First-principles data

tetragonal Ge2Si3 [I-4m2, No. 119], As-on-Si substitution (site 2 of 3), 1 in 18 / r²SCAN / substitutional energy: 0.64 eV
tetragonal tin monoselenide [I4/mmm, No. 139], S-on-Se substitution, 1 in 18 / GGA-PBEsol / substitutional energy: -0.05 eV
tetragonal Ag2BeSe4Sn [I-42m, No. 121], Cu-on-Be substitution, 1 in 4 / PET-OMAD-S (machine-learned potential) / substitutional energy: 1.18 eV
tetragonal IrNi3Sn4Sr2 [P-4m2, No. 115], Pd-on-Ni substitution (4-fold site), 1 in 12 / HSE06 / substitutional energy: -1.16 eV
orthorhombic PdRb2Se2 [Immm, No. 71], Cs-on-Rb substitution, 1 in 16 / r²SCAN / substitutional energy: 0.02 eV
trigonal KNb3O9Sr2 [P-3m1, No. 164], Ca-on-Sr substitution, 1 in 4 / GGA-PBEsol / substitutional energy: 0.47 eV
tetragonal ReSTe [I-4m2, No. 119], Ce-on-Re substitution, 1 in 8 / PET-OMat-S (machine-learned potential) / substitutional energy: -1.31 eV
triclinic Mo9Ta2 [P-1, No. 2], Hf-on-Ta substitution, 1 in 6 / r2SCAN+D3(BJ)-ATM+SOC (remark: doubtful: it includes the strain energy of another functional's geometry) / substitutional energy: 0.19 eV
orthorhombic InN6Sc3Y2 [Pmmm, No. 47], Si-on-In substitution, 1 in 4 / HSE06 (remark: doubtful: it includes the strain energy of another functional's geometry) / substitutional energy: -0.45 eV
cubic C6Cr23 [Fm-3m, No. 225], Sc-on-Cr substitution (12-fold site), 1 in 23 / PET-OMat-S (machine-learned potential) / substitutional energy: 0.63 eV
wurtz-stannite copper zinc silicon sulfide, Sb-on-Cu substitution, 1 in 8 / r2SCAN+D3(BJ)+SOC (remark: doubtful: it includes the strain energy of another functional's geometry) / substitutional energy: 3.46 eV
LaCu2BiO2Se2 [P4mm], In substituting for Bi, 1 in 4 / GGA-PBEsol / substitutional energy: 0.37 eV
Ta3GaC [Cmcm], Hf substituting for Ta (15-fold site), 1 in 18 / SevenNet-0 (machine-learned potential) / substitutional energy: -0.29 eV
L12 MnPt3 [Pm-3m, No. 221], Pb-on-Mn substitution, 1 in 8 / r²SCAN (remark: doubtful) / substitutional energy: 1.94 eV
monoclinic Cu2GeO4 [C2/c, No. 15], B-on-Ge substitution, 1 in 4 / r2SCAN+rVV10 (remark: doubtful: it includes the strain energy of another functional's geometry) / substitutional energy: 0.51 eV
monoclinic O12TaTi5 [C2/m, No. 12], N-on-O substitution (site 2 of 5), 1 in 24 / r2SCAN+D3(BJ) / substitutional energy: 3.02 eV